Computed values

When MoF4 on Mo(321) is calculated with detailed balance with unit sticking on optB88-vdW//rev-vdW-DF2 (remark: the same calculation in rev-vdW-DF2 missed its lab check on binding energies; some starts fell apart, so it may be short-lived), the lg(k_des/s⁻¹) at T = 200 °C is -35.8, the lg(k_des/s⁻¹) at T = 300 °C is -26.2 and the lg(k_des/s⁻¹) at T = 400 °C is -19.5.
When gaseous Ni(dmamp)2 (dmamp: 1-dimethylamino-2-methyl-2-propoxo) is calculated with ωB97M-V//PBE0-D3(BJ) (remark: a ground state's spin is unsure), the multiplicity (2S + 1) of the ground state is 1.
When the etch step HCl(g) → Cl (held as an anion, near the surface but with no covalent bond to it) + H (on 1 O) (HCl splitting its H-Cl bond, starting over Ga and O) on amorphous InGaZnO4 slab with an areal density of 6.9 OH per nm² (1.16 nm² cell) is calculated with HSE06-D3(BJ)//r2SCAN+rVV10 (remark: not checked against measurements; one patch of a glass that a learned potential made; other bonds change too; the surface is metastable, as it has a lower form), the reaction energy ΔE for the same dissociation step (most stable product found relative to the isolated reactants, possibly bonded differently than in the equation) is -1.91 eV.
When vanadium substituting for zinc in ZnO (zinc monoxide) is calculated with HSE06 (remark: this method missed its lab check on levels), the ZPL energy for hole capture by the +1 charge state is 1.40 eV, the relaxation energy E_rel (hole capture, initial charge +1) is 1.03 eV, the average vibrational quantum for hole capture by a center of charge +1 is 73 meV, the lower limit of the Huang-Rhys parameter for hole capture at q = +1 is 14.2 and the classical barrier ΔEb for non-radiative hole capture in the +1 charge state is 0.03 eV.
When the gas-phase dissociative electron attachment e⁻ + InMeI → InI + CH3⁻ is calculated with B2GP-PLYP-D3(BJ)//ωB97X-D3(BJ) (remark: not checked against measurements), the thermochemical reaction threshold ΔE(0 K) is 0.60 eV.
When gaseous FeCl(CO)2 (name: dicarbonylchloroiron) is calculated with ωB97X-D3(BJ) (remark: a ground state's spin is unsure), the Fe Hirshfeld charge is 0.21 e, the Cl Hirshfeld charge is -0.32 e, the Hirshfeld fragment charge of each CO ligand is 0.06 e, the spin population (Hirshfeld) of the iron atom is 2.91, the spin population (Hirshfeld) of the chlorine atom is 0.12 and the Hirshfeld spin population on each CO ligand is -0.02.
When gaseous TeMe(SH)⁻ (doublet, anion of: methyl(sulfanyl)tellurium) is calculated with ωB97X-D3(BJ), the zero-point energy correction is 1.208 eV, the harmonic wavenumber of the lowest-frequency vibration is 65 1/cm and the highest normal-mode frequency (harmonic) is 3177 1/cm.
When a Si atom (in SiH3; bonded to 3 H, and to Si and Ti of the surface) of reacted Si2H6 (split into 2 × SiH3 (on Si and Ti)) on bare C54-TiSi2(001) (coverage 0.64 per nm²) is calculated with PBEsol ΔSCF on r2SCAN+rVV10 geometries (remark: not checked against measurements; the thin slab distorts; the surface is metastable, as it has a lower form; other products may be lower), the Si 2p3/2 core-electron binding energy shift (ΔCEBE) from Si attached to 3 H and another Si in an isolated Si2H6 molecule, with the adsorbate-free slab's work function added is -2.71 eV.